Computed values

formula; system; theory; H–C bond length at the defect [Å]
c-boron nitride; carbon–hydrogen complex (C_N–H_i), charge state 0, Cs symmetry; PBEsol at r2SCAN's lattice; 1.093